Compound; Space group; Case; Theory; Remark; Result
FeNiSe₄; C2/m, no. 12; -; HSEsol; -; computed band gap 0.00 eV
Ni₇PtSn₈; P-3m1, no. 164; -; HSE06; doubtful: it includes the strain energy of another functional's geometry; alloy formation enthalpy from the P63/mmc parent compounds PtSn and NiSn -1.490 meV/atom
Pb₁₀S₉Se; C2/m, no. 12; neutral V_{S} (site 1 of 5), 40-atom cell; HSE06; -; "average outward movement of the atoms coordinating the defect site -0.064 Å; maximum host-atom displacement 0.065 Å"
(100)-oriented Al₈Ru surface; I4/mmm, no. 139; 12.6 Å film; HSE06; doubtful: it includes the strain energy of another functional's geometry; γ_surf 1.02 J/m^2
PS₂Se₃Y₆; C2/m, no. 12; neutral Se_{S}, 36-atom cell; r2SCAN; -; "average outward movement of the atoms coordinating the defect site 0.085 Å; maximum host-atom displacement 0.090 Å"
GeSi₄Sn₃; P3m1, no. 156; -; r2SCAN; -; "unit-cell parameter a 4.150 Å; cell parameter along the c axis 13.76 Å"
HfSb; P2₁3, no. 198; -; PBEsol; -; "Poisson's ratio (Voigt–Reuss–Hill average) 0.273; polycrystalline P-wave velocity 4.237 km s⁻¹; aggregate shear-wave velocity V_S 2.369 km s⁻¹; Debye temperature derived from elastic moduli 282.4 K"
C₂MgO₆Sr; R-3, no. 148; Ga_{C}, 1 in 8; optB88-vdW; -; "net spin magnetic moment per cell 0.999 Bohr magnetons; largest atomic spin magnetic moment 0.142 Bohr magnetons"
Co₃Fe₂Ge; P-3m1, no. 164; neutral V_{Ge}, 36-atom cell; r2SCAN+rVV10; doubtful; "density of states within about 0.4 eV of the Fermi energy 0.331 states/eV per atom; DOS spin polarization near E_F 1.35 %; net spin magnetic moment per cell 62.48 Bohr magnetons"
AlAuTi; I4mm, no. 107; Si_{Al}, 1 in 9; PET-OMAD-S (machine-learned potential); -; substitution energy E_sub 0.20 eV
Au₃In₂Pd₆Sb; Immm, no. 71; -; r2SCAN; -; volume 16.9 A^3/atom
TiNb5Mo6; Immm; (001) surface, 20.3 Å film; r2SCAN; -; density of states within about 0.2 eV of the Fermi energy 0.845 states/eV per atom
(101)-oriented AlCo₅Ga₄ surface; P4/mmm, no. 123; 5.6 Å film; PBEsol; -; E_vac − E_F 4.18 eV
Bi₂SSb₂Te₅; Cm, no. 8; As_{Te} (site 5 of 5), 1 in 15; rev-vdW-DF2; doubtful; substitution energy E_sub 0.72 eV
MoSTe₃Ti; P3m1, no. 156; neutral S_{Mo}, 54-atom cell; rVV10; doubtful; net spin magnetic moment per cell 0.001 Bohr magnetons
AlGa₄InSb₆; P2, no. 3; neutral V_{Ga} (site 1 of 2), 24-atom cell; r2SCAN; -; "average outward movement of the atoms coordinating the defect site -0.167 Å; maximum host-atom displacement 0.226 Å"